| compound | symmetry | method | result |
|---|---|---|---|
| Ni₂P | Pnma | r2SCAN | ρλ product along the least favorable axis 13.9 ×10⁻¹⁶ Ω m² |
| Zr2Co3Ga4 | Fmmm | r2SCAN | ρλ product along the least favorable axis 30.4 ×10⁻¹⁶ Ω m² |
| Y₃GeSe₂ | Immm | r2SCAN | ρλ product along the least favorable axis 26.9 ×10⁻¹⁶ Ω m² |
| RhAgLiF₆ | P3̄1c | r2SCAN | ρλ product along the least favorable axis 70.8 ×10⁻¹⁶ Ω m²; degree of transport spin polarisation -100 % |
| Ag₇Cu₂ | I4/mmm | r2SCAN | ρλ product along the least favorable axis 9.84 ×10⁻¹⁶ Ω m² |
| NiScC | P4₂/mmc | r2SCAN | ρλ product along the least favorable axis 173 ×10⁻¹⁶ Ω m² |
| Cu₂Ni₄Mo | Cmmm | r2SCAN | ρλ product along the least favorable axis 17.0 ×10⁻¹⁶ Ω m²; degree of transport spin polarisation -2 % |
| PtIrKGe₂ | I4̄m2 | r2SCAN | ρλ product along the least favorable axis 82.3 ×10⁻¹⁶ Ω m² |
| Y₈PSe₃S₄ | R3̄m | r2SCAN | ρλ product along the least favorable axis 23.6 ×10⁻¹⁶ Ω m² |
| Ca2LaIr | Pnma | r2SCAN | ρλ product along the least favorable axis 56.3 ×10⁻¹⁶ Ω m² |
| Ga₃Ir₂Ca₂ | C2/m | r2SCAN | ρλ product along the least favorable axis 35.0 ×10⁻¹⁶ Ω m² |
| CmPdCuSi2 | I-4m2 | r2SCAN | ρλ product along the least favorable axis 19.0 ×10⁻¹⁶ Ω m² |
| In₃Ir₂Ca | Cmcm | r2SCAN | ρλ product along the least favorable axis 24.2 ×10⁻¹⁶ Ω m² |
| In₂Pd₄Ba₃ | C2/m | r2SCAN | ρλ product along the least favorable axis 47.7 ×10⁻¹⁶ Ω m² |
| AuNi₃Ca₂Ge₄ | P4̄m2 | r2SCAN | ρλ product along the least favorable axis 30.3 ×10⁻¹⁶ Ω m² |
| Mg₃BaSi₂ | C2/m | r2SCAN | ρλ product along the least favorable axis 91.7 ×10⁻¹⁶ Ω m² |
| Sc3CoSn | P63/mmc | r2SCAN | ρλ product along the least favorable axis 63.1 ×10⁻¹⁶ Ω m² |
| CeLiSi₂ | Pnma | r2SCAN | ρλ product along the least favorable axis 56.2 ×10⁻¹⁶ Ω m² |
| PtFe₂ | C2/m | r2SCAN | ρλ product along the least favorable axis 14.0 ×10⁻¹⁶ Ω m²; degree of transport spin polarisation 73 % |
| BiPtMg₂ | P4/mmm | r2SCAN | ρλ product along the least favorable axis 13.0 ×10⁻¹⁶ Ω m² |
| LaYCo2Si4 | Pm | r2SCAN | ρλ product along the least favorable axis 32.8 ×10⁻¹⁶ Ω m²; degree of transport spin polarisation 26 % |
| InCu₂Y₆ | Immm | r2SCAN | ρλ product along the least favorable axis 46.8 ×10⁻¹⁶ Ω m²; degree of transport spin polarisation 11 % |
| Rh₄Mo₃ | Immm | r2SCAN | ρλ product along the least favorable axis 15.9 ×10⁻¹⁶ Ω m² |
| In₂Ti₃Mg₃ | Pm | r2SCAN | ρλ product along the least favorable axis 64.9 ×10⁻¹⁶ Ω m² |